Simulation summary

Ba2SrV2O8 (R-3m) by WC (remark: doubtful: it includes the strain energy of another functional's geometry) => ΔE_mix vs. R-3m Ba3V2O8 and R-3m Sr3V2O8 17.11 meV/atom